DFT results

tetragonal NbPt5Pd2 (space group I4/mmm), Mo_Nb, 1 in 5; r2SCAN+D3(BJ); substitution energy E_sub 2.0 eV
tetragonal Ti4Pt5Zn (space group P4/mmm); r2SCAN; DOS within ~0.2 eV of E_F 0.852 states/eV per atom
monoclinic K2PbZrTe4 (space group P2/m), Ti_Zr, 1 in 4; PBEsol; calculated energy gap between occupied and unoccupied states 0.020 eV
triclinic W2VMoS2Te5Se (space group P1); SG4 (remark: doubtful: it includes the strain energy of another functional's geometry); ΔE_mix vs. Cm W2Mo2S2Te5Se and Cm W2V2S2Te5Se 5.337 meV per atom
tetragonal La2Cu4Zn3Ga (space group P-4m2); r2SCAN+SOC; DOS within ~0.4 eV of E_F 0.619 states/eV per atom
YScTa2Ir4Sb2P2 (space group Pm); r2SCAN; m_e* 0.31 m0
monoclinic SnMoSe3Te (space group Pm); LDA; calculated band gap E_g 0.0 eV
Fe6Co5Ni, (10-10) film, about 10 Å thick ({211} on the underlying cubic axes), with Pt for the outermost Fe; PBEsol; electron work function 4.9 eV
Cs2AgCl (space group Cmcm); r2SCAN+D3(BJ)-ATM+SOC; calculated band gap E_g 0.0 eV
hexagonal Ga3P2As (space group P63mc), neutral Vac_As, 36-atom cell, from the pure elements; mBEEF (remark: doubtful: it includes the strain energy of another functional's geometry); formation energy E_f 3.5 eV
triclinic BaRh2F12 (space group P-1); PBE0-1/3 (remark: doubtful); calculated maximum gap around the Fermi energy 3.819 eV
monoclinic Al8PAs5Sb2 (space group Pm), neutral P_Sb (site 1 of 2), 48-atom cell; SCAN; calculated maximum gap around the Fermi energy 1.265 eV; calculated energy gap between occupied and unoccupied states 1.265 eV